{"compound": "hydroxylated wurtzite ZnO(0001) surface with 5.6 OH per nm² in bridge sites", "system": "Zn atom (in C2H5OZn; bonded to O, and to 2 O of the surface) of the adsorbed product of the step O-ZnEt* + N2O → O-Zn(OEt)* + N2 (earlier: ZnEt2 binds at O-H and loses Et as C2H6), coverage 0.92 × 10¹⁴ cm⁻²", "method": "HSE06 ΔSCF on r²SCAN+rVV10 geometries", "remark": "not checked against measurements; the slab has an unscreened polarization field; the product may have lower forms", "core-level Zn 2p3/2 binding-energy shift (relative to Zn bonded to 2 C in gaseous ZnEt2) [eV]": -3.53}